Simulation summary

With r2SCAN+rVV10, we obtain for HfCl4 adsorbed on a full inhibitor layer of isopropanol (bound by iPrOH → C3H7O* + ½ H2; 3.8 per nm²), less one molecule per cell, on bare Ru(0001) surface (lateral cell area: 1.57 nm²) (remark: the inhibitors move aside, over an unknown barrier) a shortest distance from the molecule's Cl to the surface's Ru of 2.50 Å, a shortest distance from the molecule's Hf to the surface's Ru of 2.61 Å, a shortest distance from the molecule's Hf to an inhibitor's O of 1.97 Å, a height of the precursor's Hf above the undisturbed layer's top heavy atom of -1.3 Å and a net Bader charge of the adsorbed molecule of -0.27 e.